First-principles data

HSEsol run on Ca2MgNi2 (C2/m, no. 12), point defect Mn_{Mg}, 1 out of 7 finished: density of states within about 0.4 eV of the Fermi level = 0.344 states/eV per atom, spin polarisation near the Fermi level = -1.89 %, net spin moment of the cell = 4.865 μB, largest spin moment on one atom = 4.184 μB
WC run on (11-20) AlIn2N4Sc surface (R3m, no. 160), 7.9-Å-thick slab finished: work function = 4.17 eV
DFT-LDA run on (11-20) AlCu7 surface (R-3m, no. 166), 5.2-Å-thick slab (remark: doubtful: the k-mesh, or the interpolation on it, may be too coarse) finished: density of states within about 0.2 eV of the Fermi level = 0.338 states/eV per atom
r2SCAN meta-GGA run on As2Fr2Ge (Ibam, no. 72) finished: volume = 39.1 Å³/atom